Crystal, Space group, Case, Method, Remark, Hafnium-177 hyperfine interaction tensor eigenvalue closest to zero [MHz], ¹⁷⁷Hf principal hyperfine coupling constant (middle by magnitude) [MHz], Largest-magnitude principal value of the ¹⁷⁷Hf hyperfine tensor [MHz]
baddeleyite-type hafnia, -, "defect pair of Nb at the Hf position and Lu at the Hf position, charge -1, spin 1/2, about C1 symmetry, nucleus: Hf with 7 O at 2.04 to 2.24 Å, 3.41 Å from the atom with the most spin", HSE, hardly checked against measurements for such a metal; the isotropic part lacks core polarization, 17.4, 18.1, 19.0
HfZrO₄ (HZO), Pc, "defect pair of a vacant O site and Ta at the Hf position, polar orthorhombic phase, Hf and Zr in alternate (001) planes, charge 0, spin 1/2, on the O site with 2 Hf and 2 Zr at a mean 2.19 Å, about C1 symmetry, nucleus: Hf with 6 O at 2.02 to 2.23 Å, 3.52 Å from the atom with the most spin", HSE, hardly checked against measurements for such a metal; the isotropic part lacks core polarization, -7.11, -8.49, -8.77